DFT results

[transition-state theory on r2SCAN+rVV10] amorphous SiO2 with 4.1 Si-CH3 per nm², reaction Ru(tmm)(CO)3 → RuC7H6O3(CH3)* (in which the surface's Si-C bond parts, with what it took from the surface in brackets; Ru(tmm)(CO)3 = tricarbonyl(trimethylenemethane)ruthenium), 1.45 nm² cell, gas at 10 Pa (remark: this method missed its lab check on sticking probabilities; may include the release of crowding strain; one patch of a glass that a learned potential made; the saddle may be that of another motion; the slab may have a lower form; with estimated vibrations): log10(A / s⁻¹) for the reaction from the adsorbed state at 250 °C = 14.8, log10 of the first-order rate constant for reaction of the adsorbed species, in s⁻¹, at 250 °C = -19.0
[transition-state theory on r2SCAN+rVV10] bare (0001) face of ruthenium, reaction [C5H7O2]* + HfCp2Cl2 → Cl* + [C5H7O2]Hf(C5H5)2Cl* (HfCp2Cl2 = dichlorobis(cyclopentadienyl)hafnium) at a full inhibitor layer of acetylacetone (enol) (bound by Hacac → C5H7O2* + ½ H2; 2.5 per nm²), less one molecule per cell,, A = 1.57 nm², P = 10 Pa (remark: not checked against measurements; with estimated vibrations): log10(A / s⁻¹) for the reaction from the adsorbed state at 250 °C = 13.1, log10 of the first-order rate constant for reaction of the adsorbed species, in s⁻¹, at 250 °C = 6.7
[transition-state theory on r2SCAN+rVV10] bare (110) face of tungsten, reaction HfCp(NMe2)3 → Hf(C5H5)(NMe2)2* + NMe2* (HfCp(NMe2)3 = (cyclopentadienyl)tris(dimethylamido)hafnium), A = 1.13 nm², P = 10 Pa (remark: this method missed its lab check on sticking probabilities; crowded by its periodic images; the adsorbed molecule has a nearly broken bond; with estimated vibrations): log10(A / s⁻¹) for the reaction from the adsorbed state at 250 °C = 10.8, log10 of the first-order rate constant for reaction of the adsorbed species, in s⁻¹, at 250 °C = -1.4
[transition-state theory on r2SCAN+rVV10] bare Mo(110), reaction MoCp2H2 → C10H11Mo* + H* (by C-H scission; MoCp2H2 = bis(cyclopentadienyl)dihydridomolybdenum) at a full inhibitor layer of acetic acid (bound by AcOH → C2H3O* + O* + ½ H2; 3.9 per nm²), less one molecule per cell,, 1.54 nm² cell, gas at 10 Pa (remark: not checked against measurements; the inhibitors move aside, over an unknown barrier; with estimated vibrations): log10(A / s⁻¹) for the reaction from the adsorbed state at 250 °C = 13.4, log10 of the first-order rate constant for reaction of the adsorbed species, in s⁻¹, at 250 °C = -1.9
[transition-state theory on r2SCAN+rVV10] amorphous HfO₂ surface bearing 6.7 OH groups per nm², reaction SiMe2(tBu)(NMe2) → SiMe2(tBu)* + NMe2* (with further changes of bonds; SiMe2(tBu)(NMe2) = (tert-butyl)(dimethylamino)dimethylsilane), A = 1.19 nm², P = 10 Pa (remark: this method missed its lab check on sticking probabilities; a lower path may exist; one patch of a glass that a learned potential made; with estimated vibrations): log10(A / s⁻¹) for the reaction from the adsorbed state at 250 °C = 11.0, log10 of the first-order rate constant for reaction of the adsorbed species, in s⁻¹, at 250 °C = -9.2
[transition-state theory on r2SCAN+rVV10] pristine TiN(100), reaction [C4H9S]* + SiH2I2 → I* + [C4H9S]SiH2I* at a full inhibitor layer of butanethiol (bound by BuSH → C4H9S* + ½ H2; 5.6 per nm²), less one molecule per cell,, A = 1.78 nm², P = 10 Pa (remark: not checked against measurements; other bonds change too; the reference layer relaxed to a lower form; with estimated vibrations): log10(A / s⁻¹) for the reaction from the adsorbed state at 400 °C = 13.4, log10 of the first-order rate constant for reaction of the adsorbed species, in s⁻¹, at 400 °C = 3.4
[transition-state theory on r2SCAN+rVV10] amorphous MoO3 with 4.1 OH per nm² (a model of molybdenum's native oxide), reaction O-H* + HfCp(OMe)3 → O-Hf(OMe)3* + CpH (HfCp(OMe)3 = (cyclopentadienyl)trimethoxohafnium), 1.46 nm² cell, gas at 10 Pa (remark: this method missed its lab check on sticking probabilities; includes a rearrangement of the surface; one patch of a glass that a learned potential made; with estimated vibrations): log10(A / s⁻¹) for the reaction from the adsorbed state at 250 °C = 13.6, log10 of the first-order rate constant for reaction of the adsorbed species, in s⁻¹, at 250 °C = 4.5
[transition-state theory on r2SCAN+rVV10] bare Cu(111), reaction [C4H9S]* + SiH3(NiPr2) → NiPr2* + [C4H9S]SiH3 (SiH3(NiPr2) = (diisopropylamino)silane) at a full inhibitor layer of butanethiol (bound by BuSH → C4H9S* + ½ H2; 6.1 per nm²), 1.48 nm² cell, gas at 10 Pa (remark: not checked against measurements; a surface atom is drawn up, over an unknown barrier; an inhibitor lifts off the surface, over an unknown barrier; from a constrained structure, not a true saddle; with estimated vibrations): log10(A / s⁻¹) for the reaction from the adsorbed state at 250 °C = 12.4, log10 of the first-order rate constant for reaction of the adsorbed species, in s⁻¹, at 250 °C = -25.0
[transition-state theory on r2SCAN+rVV10] amorphous TiO₂ surface bearing 4.1 OH groups per nm², reaction O-H* + MoCl5 → O-MoCl4* + HCl at a full inhibitor layer of butanethiol (bound by BuSH + OH* → C4H9S* + H2O; 2.7 per nm²), A = 1.46 nm², P = 10 Pa (remark: not checked against measurements; a lower path may exist; an unconfirmed saddle; one patch of a glass that a learned potential made; with estimated vibrations): log10(A / s⁻¹) for the reaction from the adsorbed state at 400 °C = 13.2, log10 of the first-order rate constant for reaction of the adsorbed species, in s⁻¹, at 400 °C = 0.9
[transition-state theory on r2SCAN+rVV10] β-Si₃N₄(0001) surface terminated with 6.0 Si-H and 6.0 NH groups per nm², reaction aniline → NHPh* + H* (by N-H scission, opening one of the surface's Si-N bonds), A = 1.50 nm², P = 10 Pa (remark: this method missed its lab check on sticking probabilities; with estimated vibrations): log10(A / s⁻¹) for the reaction from the adsorbed state at 250 °C = 12.2, log10 of the first-order rate constant for reaction of the adsorbed species, in s⁻¹, at 250 °C = -6.8
[transition-state theory on r2SCAN+rVV10] bare TiSi₂ (C54) (001), reaction Hf(NMe2)4 → Hf(NMe2)3* + NMe2* (Hf(NMe2)4 = tetrakis(dimethylamido)hafnium) at a full inhibitor layer of aniline (bound by aniline → C6H6N* + H*; 4.5 per nm²), A = 1.57 nm², P = 10 Pa (remark: not checked against measurements; from a constrained structure, not a true saddle; other bonds change too; the slab has a lower form; with estimated vibrations): log10(A / s⁻¹) for the reaction from the adsorbed state at 250 °C = 8.1, log10 of the first-order rate constant for reaction of the adsorbed species, in s⁻¹, at 250 °C = -37.4
[transition-state theory on r2SCAN+rVV10] amorphous Al₂O₃ surface bearing 7.2 OH groups per nm², reaction W(CO)6 → W(CO)5* + CO at a full inhibitor layer of aniline (bound by aniline + OH* → C6H6N* + H2O; 4.5 per nm²), A = 1.11 nm², P = 10 Pa (remark: not checked against measurements; from a constrained structure, not a true saddle; one patch of a glass that a learned potential made; the slab has a lower form; with estimated vibrations): log10(A / s⁻¹) for the reaction from the adsorbed state at 250 °C = 12.1, log10 of the first-order rate constant for reaction of the adsorbed species, in s⁻¹, at 250 °C = -57.4